monoclinic HfO2 (P2_1/c, no. 14), (010) facet, 5.2 Å thick film
functional: SevenNet-l3i5+D3(BJ) (machine-learned potential)
γ_surf: 2.59 J m⁻²

CaNi2Si2 (I4/mmm), (100) surface, 6.0 Å film
functional: PBE
electronic density of states near the Fermi level (within about 0.2 eV): 0.552 states/eV per atom

AgNiIn (I4mm, no. 107), (100) facet, 7.9 Å thick film
functional: LDA
calculated bandgap: 0.00 eV

NbMoW2Te8 (Pm, no. 6)
functional: LDA
remark: doubtful: it includes the strain energy of another functional's geometry
ΔEf: -0.24 eV per atom

Li2TiF6 (P42/mnm)
functional: PBEsol
remark: doubtful: it includes the strain energy of another functional's geometry
ΔEf: -3.27 eV per atom

PdNi (R-3m), (10-10) surface, 5.3 Å film
functional: MEAM (force field)
γ_surf: 1.60 J m⁻²

TiPdSi2 (Pmc2_1, no. 26), (010) facet, 14.3 Å thick film
functional: optB88-vdW
electronic density of states near the Fermi level (within about 0.2 eV): 0.583 states/eV per atom

In (Im-3m)
functional: r²SCAN
electronic density of states near the Fermi level (within about 0.4 eV): 0.448 states/eV per atom
elastic modulus C11: 25.95 GPa
elastic modulus C12: 46.87 GPa
elastic modulus C44: -0.21 GPa

In3GaAl2Sb6 (P3m1, no. 156), neutral indium on the antimony site (next to 4 Al), 36-atom cell, chemical potentials of the pure elements
functional: rev-vdW-DF2
remark: doubtful: it includes the strain energy of another functional's geometry
defect formation enthalpy ΔHf: 1.72 eV

HfTaN2 (P-6m2, no. 187), (11-20) facet, 4.5 Å thick film
functional: CHGNet 0.3.0 (machine-learned potential)
γ_surf: 1.20 J m⁻²

Ag, (111) film, about 9 Å thick, with Fe for the outermost Ag
functional: PBE
magnetic moment: 1.53 Bohr magnetons per atom

K2NaSb (P6_3mc, no. 186)
functional: PBEsol
average volume per atom: 37.7 Å³/atom